Compound & Space group & Method & Wavenumber shift per unit pressure of the highest-lying mode [cm-1/GPa] & Grüneisen parameter of the highest-frequency mode & Lowest mode Grüneisen constant from 50 cm-1 upwards & Bulk modulus [GPa] \\
\hline
ZnNi4O5 & Immm & r2SCAN+U & 3.1 & 1.20 & 0.2 & 209 \\
FeGa$_2$S$_4$ (iron gallium sulfide) & I$\bar{4}$2m, No. 121 & r²SCAN & 8.2 & 1.12 & -0.4 & 50 \\
Ti$_3$Si (titanium silicide) & P4$_2$/n, No. 86 & r²SCAN & 4.7 & 1.56 & -0.1 & 132 \\
Ca-Mg-Au compound CaMg$_2$Au & Cmcm, No. 63 & r²SCAN & 6.8 & 1.25 & 0.8 & 46 \\
BaMn(SeO4)2 & R-3 & r2SCAN+U & 3.4 & 0.19 & 0.14 & 50 \\
Y-Pd compound Y$_3$Pd & Pnma, No. 62 & r²SCAN & 4.6 & 1.50 & 0.0 & 53 \\
BaGeOF$_4$ & Pbcm, No. 57 & r²SCAN & 7.1 & 0.56 & 0.1 & 67 \\
PbFCl-type LaSF & - & r²SCAN & 4.7 & 1.36 & 1.36 & 99 \\